Computed values

We ran HSE06 on HgZnGe₂P₄ (I4̄2m, #121) and found that its computed band-gap energy is 0.59 eV.
We ran r²SCAN+D4 on bismuth(III) oxide (Bi₂O₃) (P4̄, #81) and found that its energy per unit area required to peel a layer from the bulk is 23.7 meV Å⁻².
When the (0001) surface of PbSb2O6-type CaSb2O6 (P-31m) is calculated with r2SCAN, the surface energy is 0.92 J m-2.
We ran r2SCAN on Si₃₄B₂C₃₅O (Pmm2, #25) and found that its volume is 10.2 Å³ per atom.
We ran r2SCAN on the (101) surface of La2Pt (Pnma) and found that its WF is 2.63 eV.
We ran r2SCAN on Ca2TiO4 (Fd-3m) and found that its self-trapping energy E_ST for electrons is 0.60 eV, its depth of the electron polaron state below the conduction band minimum is 1.77 eV and its depth of the self-trapped electron level on Ti is 1.77 eV.
When YNiIn₂ (Cmcm, #63) is calculated with r2SCAN, the magnetization M is 0.00 μB/atom.
When Cu₃Pb (P4/nmm, #129) is calculated with r2SCAN, the modulus of rigidity is 17 GPa and the elastic modulus is 48 GPa.
We ran r2SCAN on FeIr (Pm3̄m, #221) and found that its density ρ is 15.41 g cm⁻³, its formation energy with respect to competing phases is -56 meV per atom, its energy of cohesion is 6.09 eV/atom and its N(E_F) is 0.24 per eV per atom.
We ran r2SCAN on LiTi13Al26 (Pmmm) and found that its magnetization M is 0.03 μB/atom.
When LaRu₂ZnP (P4/nmm, #129) is calculated with r2SCAN, the magnetization M is 0.00 μB/atom.
We ran HSE06 on LiCd3InS5 (Pm) and found that its computed direct band gap is 1.96 eV and its computed SOC-corrected band gap is 1.96 eV.